Relaxed structures from a DFT study of Hg on Si's site in SiGe (F-43m); an ordered alloy

They can include metastable forms, forms that only their symmetry keeps from distorting, and reference structures, such as a clean host or a free molecule. Many lattices were held, and may come from another functional. Learned potentials proposed many of the starting structures, and made any amorphous part.

A supercell with the defect (108 Ge, 1 Hg and 107 Si atoms, charge -1, net moment 1 μB), relaxed in HSE06:
216
Lattice="-0.0001 0 -16.6403 16.6402 0 0.0001 0 -16.6402 0" pbc="T T T"
Ge 11.091 -16.638 -16.638
Ge 16.513 -16.6 -16.584
Ge 11.078 -11.082 -16.638
Ge 2.775 -8.32 -16.638
Ge 8.328 -8.338 -16.637
Ge 13.869 -8.321 -16.638
Ge 0.017 -5.535 -16.631
Ge 11.089 -5.548 -16.637
Ge 2.839 -2.874 -16.575
Ge 13.865 -2.759 -16.625
Si 1.346 -15.263 -15.255
Si 6.917 -15.266 -15.267
Si 4.145 -12.501 -15.269
Si 9.701 -12.481 -15.254
Si 15.249 -12.482 -15.252
Si 1.386 -9.709 -15.255
Si 6.928 -9.715 -15.255
Si 12.479 -9.707 -15.252
Si 4.163 -6.934 -15.251
Si 9.705 -6.938 -15.252
Si 15.259 -6.928 -15.256
Si 6.935 -4.165 -15.25
Si 12.478 -4.159 -15.253
Si 9.704 -1.388 -15.254
Si 12.476 -15.25 -15.25
Si 1.421 -4.189 -15.217
Si 4.176 -1.426 -15.237
Si 15.208 -1.361 -15.206
Ge 0.001 -13.857 -13.853
Ge 5.537 -13.877 -13.877
Ge 11.087 -13.866 -13.867
Ge 2.771 -11.105 -13.874
Ge 8.316 -11.097 -13.868
Ge 13.865 -11.093 -13.866
Ge 0.001 -8.322 -13.866
Ge 5.545 -8.326 -13.869
Ge 11.095 -8.32 -13.865
Ge 8.321 -5.55 -13.865
Ge 13.869 -5.545 -13.867
Ge 0.002 -2.771 -13.884
Ge 11.089 -2.774 -13.864
Ge 2.762 -0.015 -13.894
Ge 8.312 -0.001 -13.87
Ge 2.768 -5.579 -13.834
Ge 5.57 -2.773 -13.843
Ge 13.826 -0.002 -13.827
Si 4.147 -15.266 -12.496
Si 9.7 -15.253 -12.483
Si 15.247 -15.251 -12.477
Si 1.382 -12.471 -12.471
Si 6.927 -12.486 -12.486
Si 12.478 -12.48 -12.481
Si 4.159 -9.715 -12.485
Si 9.705 -9.708 -12.481
Si 15.251 -9.705 -12.48
Si 1.389 -6.957 -12.458
Si 6.932 -6.937 -12.482
Si 12.482 -6.932 -12.48
Si 4.163 -4.165 -12.479
Si 9.707 -4.164 -12.478
Si 15.259 -4.155 -12.485
Si 1.384 -1.389 -12.485
Si 6.95 -1.391 -12.464
Si 12.452 -1.387 -12.454
Ge 11.075 -16.637 -11.081
Ge 2.772 -13.87 -11.101
Ge 8.316 -13.866 -11.098
Ge 13.864 -13.863 -11.092
Ge 5.546 -11.097 -11.098
Ge 11.092 -11.093 -11.094
Ge 16.637 -11.086 -11.088
Ge 2.776 -8.339 -11.085
Ge 8.319 -8.321 -11.094
Ge 13.867 -8.318 -11.092
Ge -0.001 -5.549 -11.094
Ge 5.549 -5.55 -11.093
Ge 11.096 -5.547 -11.092
Ge 2.773 -2.775 -11.098
Ge 8.331 -2.777 -11.082
Ge 13.865 -2.775 -11.094
Ge -0.002 0 -11.096
Ge 5.544 -0.001 -11.101
Si 1.385 -15.253 -9.709
Si 6.931 -15.253 -9.713
Si 12.476 -15.251 -9.708
Si 4.159 -12.482 -9.713
Si 9.705 -12.481 -9.708
Si 15.251 -12.477 -9.706
Si 1.386 -9.706 -9.705
Si 6.933 -9.708 -9.708
Si 12.48 -9.706 -9.706
Si 4.162 -6.939 -9.709
Si 9.707 -6.933 -9.706
Si 15.254 -6.932 -9.704
Si 1.387 -4.161 -9.709
Si 6.936 -4.164 -9.707
Si 12.482 -4.16 -9.705
Si 4.16 -1.388 -9.71
Si 9.708 -1.387 -9.705
Si 15.252 -1.386 -9.708
Ge 2.775 -16.638 -8.323
Ge 8.332 -16.637 -8.338
Ge 13.865 -16.637 -8.324
Ge -0.001 -13.863 -8.324
Ge 5.546 -13.866 -8.327
Ge 11.094 -13.864 -8.319
Ge 2.776 -11.082 -8.335
Ge 8.32 -11.093 -8.321
Ge 13.867 -11.09 -8.317
Ge -0.001 -8.323 -8.321
Ge 5.549 -8.321 -8.319
Ge 11.095 -8.318 -8.318
Ge 2.776 -5.549 -8.325
Ge 8.322 -5.547 -8.318
Ge 13.869 -5.545 -8.317
Ge 0.002 -2.772 -8.322
Ge 5.55 -2.774 -8.326
Ge 11.089 -2.775 -8.325
Si 1.388 -12.459 -6.956
Si 6.959 -1.387 -6.961
Si 4.164 -15.25 -6.937
Si 9.706 -15.251 -6.936
Si 15.254 -15.253 -6.936
Si 6.932 -12.48 -6.936
Si 12.482 -12.479 -6.931
Si 4.161 -9.707 -6.935
Si 9.708 -9.706 -6.933
Si 15.255 -9.704 -6.928
Si 1.392 -6.94 -6.941
Si 6.934 -6.932 -6.931
Si 12.483 -6.931 -6.93
Si 4.161 -4.16 -6.937
Si 9.709 -4.16 -6.931
Si 15.257 -4.155 -6.93
Si 1.388 -1.385 -6.935
Si 12.466 -1.38 -6.948
Ge 0.01 -16.627 -5.551
Ge 2.768 -13.837 -5.581
Ge 0.011 -5.553 -5.556
Ge 2.789 -2.76 -5.551
Ge 13.846 -2.765 -5.568
Ge 5.586 -0.003 -5.587
Ge 11.09 -16.637 -5.548
Ge 8.321 -13.864 -5.549
Ge 13.869 -13.868 -5.545
Ge 0 -11.096 -5.545
Ge 5.548 -11.094 -5.548
Ge 11.097 -11.09 -5.546
Ge 2.776 -8.321 -5.545
Ge 8.322 -8.318 -5.546
Ge 13.871 -8.313 -5.542
Ge 5.546 -5.545 -5.545
Ge 11.097 -5.545 -5.544
Ge 8.32 -2.775 -5.548
Si 6.936 -15.252 -4.166
Si 12.478 -15.253 -4.159
Si 1.413 -15.223 -4.197
Si 4.161 -12.482 -4.164
Si 9.707 -12.477 -4.162
Si 15.261 -12.49 -4.152
Si 1.387 -9.708 -4.159
Si 6.933 -9.705 -4.162
Si 12.485 -9.705 -4.159
Si 4.157 -6.929 -4.155
Si 9.709 -6.932 -4.16
Si 15.26 -6.925 -4.153
Si 1.4 -4.159 -4.167
Si 6.928 -4.155 -4.154
Si 12.484 -4.155 -4.157
Si 4.207 -1.363 -4.206
Si 9.705 -1.386 -4.161
Si 15.23 -1.369 -4.184
Ge 2.827 -16.603 -2.902
Ge 16.546 -2.837 -2.87
Ge 13.865 -16.627 -2.763
Ge 0.004 -13.89 -2.769
Ge 5.558 -13.86 -2.772
Ge 11.09 -13.863 -2.774
Ge 2.773 -11.099 -2.774
Ge 8.325 -11.086 -2.776
Ge 13.868 -11.096 -2.773
Ge 0.003 -8.32 -2.77
Ge 5.548 -8.322 -2.772
Ge 11.093 -8.322 -2.774
Ge 13.86 -5.551 -2.762
Ge 2.783 -5.536 -2.757
Ge 8.319 -5.549 -2.774
Ge 5.53 -2.772 -2.771
Ge 11.092 -2.772 -2.771
Ge 8.317 -0.001 -2.775
Si 4.155 -15.265 -1.426
Si 9.704 -15.253 -1.388
Si 15.218 -15.223 -1.359
Si 1.384 -12.49 -1.389
Si 6.941 -12.473 -1.391
Si 12.457 -12.459 -1.385
Si 4.158 -9.709 -1.388
Si 9.708 -9.706 -1.387
Si 15.254 -9.708 -1.386
Si 6.955 -6.957 -1.384
Si 1.389 -6.93 -1.385
Si 12.474 -6.939 -1.381
Si 4.196 -4.189 -1.353
Si 9.705 -4.161 -1.386
Si 15.25 -4.157 -1.374
Si 6.928 -1.389 -1.389
Si 12.479 -1.385 -1.385
Hg 1.434 -1.35 -1.337
Ge 2.758 -13.901 -0.014
Ge 8.312 -13.871 -0.001
Ge 13.833 -13.836 -0.005
Ge 0 -11.099 -0.001
Ge 5.539 -11.105 -0.002
Ge 5.58 -5.579 -0.005
Ge 8.316 -2.775 0
Ge 5.519 -0.016 -0.011
